Relaxed structures from a DFT study of the reaction W(CH3)6* → W(CH3)5* + CH3* on Si-terminated tetragonal WSi2(112) precovered with 4.8 I per nm²

They can include metastable forms and reference structures, such as a clean host or a free molecule. Learned potentials proposed many of the starting structures, and made any amorphous part.

A slab (I6Si60W24), relaxed in rev-vdW-DF2 with the first 48 atoms held:
90
Lattice="12.8777 0 0 -3.2607 9.6582 0 0 0 30" pbc="T T F"
Si 3.079 3.092 6
Si 9.518 3.092 6
Si -0.154 6.311 6
Si 6.285 6.311 6
Si 3.051 9.531 6
Si 9.49 9.531 6
Si 5.51 2.3 6.67
Si 11.949 2.3 6.67
Si 2.276 5.519 6.67
Si 8.715 5.519 6.67
Si -0.957 8.739 6.67
Si 5.482 8.739 6.67
W 1.479 1.485 7.321
W 7.918 1.485 7.321
W 4.685 4.705 7.321
W 11.124 4.705 7.321
W 1.451 7.924 7.321
W 7.89 7.924 7.321
Si 3.887 0.671 7.973
Si 10.326 0.671 7.973
Si 0.654 3.89 7.973
Si 7.093 3.89 7.973
Si 3.86 7.109 7.973
Si 10.299 7.109 7.973
Si 3.085 3.098 8.643
Si 9.524 3.098 8.643
Si -0.148 6.317 8.643
Si 6.29 6.317 8.643
Si 3.057 9.537 8.643
Si 9.496 9.537 8.643
W 5.493 2.283 9.294
W 11.932 2.283 9.294
W 2.26 5.503 9.294
W 8.699 5.503 9.294
W -0.973 8.722 9.294
W 5.465 8.722 9.294
Si 1.462 1.468 9.946
Si 7.901 1.468 9.946
Si 4.668 4.688 9.946
Si 11.107 4.688 9.946
Si 1.435 7.907 9.946
Si 7.874 7.907 9.946
Si 3.893 0.676 10.616
Si 10.332 0.676 10.616
Si 0.66 3.896 10.616
Si 7.099 3.896 10.616
Si 3.866 7.115 10.616
Si 10.304 7.115 10.616
W 3.077 3.091 11.248
W 9.522 3.099 11.251
W -0.152 6.313 11.256
W 6.269 6.316 11.278
W 3.055 9.514 11.267
W 9.501 9.529 11.264
Si 5.475 2.3 11.901
Si 11.951 2.291 11.879
Si 8.731 5.518 11.868
Si 2.22 5.552 11.88
Si -0.948 8.739 11.88
Si 5.471 8.728 11.884
Si 1.483 1.484 12.675
Si 4.766 4.641 12.663
Si 7.911 1.457 12.765
Si 11.101 4.678 12.783
Si 1.431 7.877 12.797
Si 7.892 7.907 12.798
W 10.35 0.694 13.127
W 7.145 3.912 13.14
W 3.923 0.7 13.194
W 0.653 3.879 13.163
W 10.327 7.128 13.159
W 3.9 7.16 13.263
Si 3.059 9.501 13.844
Si 9.484 3.048 13.866
Si -0.152 6.206 13.909
Si 6.307 6.26 13.882
Si 9.481 9.543 13.879
Si 2.844 4.845 14.097
Si -0.834 8.66 14.346
Si 5.877 2.157 14.507
Si 11.873 2.418 14.497
Si 2.736 2.549 14.521
Si 8.772 5.571 14.479
Si 5.761 8.701 14.489
I 3.164 6.481 16.049
I 6.243 2.139 16.969
I 2.327 2.19 16.966
I 11.408 2.611 16.95
I 8.768 5.733 16.962
I 5.906 8.795 16.974
